{"formula": "CuPS3", "sg": "P1", "xc": "PET-MAD-S 1.6 (machine-learned potential)", "E − E(C2/m order, 57% unlike pairs) [meV per atom]": 75.54}